DFT results

AlRbS2 in C2/c, no. 15 / GGA-PBEsol / formation energy -1.31 eV per atom
InAg2Ca in P6_3/mmc, no. 194, (10-10) face, d_slab = 12.3 Å / HSE / density of states within about 0.2 eV of the Fermi level 0.384 states/eV per atom
AlGaIn2P4 in Pm, no. 6, neutral missing phosphorus atom (site 3 of 8), relative to the pure elements, supercell of 32 atoms / r²SCAN / formation energy 4.05 eV
Sb2SSeTe in C2/m, no. 12, 2D sheet, 1 ML / r²SCAN+D3(BJ) / cleavage energy 0.30 J/m²
Rb4CsBr5 in Immm, no. 71, (100) face, d_slab = 9.8 Å / HSE12s / calculated band gap 4.88 eV
ScZr5Ru4 in P4/mmm / r²SCAN / density of states within about 0.4 eV of the Fermi level 0.713 states/eV per atom
RhTa5 in P4/mmm, no. 123, (110) face, d_slab = 9.2 Å / MS-B86bl (remark: doubtful: it includes the strain energy of another functional's geometry) / surface energy 2.57 J/m²
rhombohedral BiFeO3 in R3c, Sb substituting for Fe, 1 in 8 / r²SCAN / net spin moment of the cell 3 μB / largest spin moment on one atom 3.888 μB